At the PBEsol level, Bi$_2$O$_6$PbTi (No. 146) shows a computed energy band gap of 2.0 eV.